Measurements on CdCl2(H2O) (Pnma) find a formation enthalpy of -688.4 kJ/mol (298 K). Calculations on CdCl2·H2O (C2/m) with HSE06+D3 yield a formation energy per atom of -1.14 eV per atom.
Calculations on ScIrMo4O12 (scandium iridium molybdenum oxide) (Cmm2) with r²SCAN+U yield a mean atomic volume of 11.4 A^3/atom.
Calculations on Pr2O2(CN2) (P-3m1) with r2SCAN meta-GGA yield a K_0 of 113 GPa.
Calculations on AuSc15Ge8Se32 (C2/m) with HSE06 hybrid DFT yield a calculated VBM–CBM gap of 0.65 eV.
With r2SCAN meta-GGA, we obtain for scheelite-type NaBiW2O8 (I-4) a stabilisation energy of the self-trapped hole relative to the delocalised hole of 0.16 eV and a hole polaron level above the VBM of 1.33 eV.
With DFT (PBEsol), we obtain for CsSc3Te4 (P-3m1) a mean atomic volume of 29.6 A^3/atom.
With r2SCAN meta-GGA, we obtain for Ni2GaSi3 (nickel gallium silicide) (R-3m) a magnetic moment per atom of 0.00 μ_B/atom.
Calculations on ScTc2 intermetallic (Fd-3m) with r2SCAN meta-GGA yield a formation energy ΔE_cp relative to the most competing phases of 35 meV atom⁻¹.
Calculations on Li3TaPd3S4 (lithium tantalum palladium sulfide) (P-43m) with HSE06 hybrid DFT yield a calculated VBM–CBM gap of 1.48 eV.
Calculations on KCu3WS4 (potassium copper tungsten sulfide) (P2_1) (gap: HSE06, wavelength: 589, thickness: 500) with an independent-particle absorption spectrum (r²SCAN, shifted to HSE06's gap) yield a calculated energy of the absorption threshold above the fundamental gap of 0.96 eV, a refractive index at 589 nm of 2.66 and a double refraction for 589 nm light of 0.551.
With r2SCAN meta-GGA, we obtain for PaHfO4 (protactinium hafnium oxide) (P2/c) a mean atomic volume of 13.3 A^3/atom.
With r²SCAN+rVV10, we obtain for NaAgSc2O4 (P2/m) a mean atomic volume of 12.0 A^3/atom.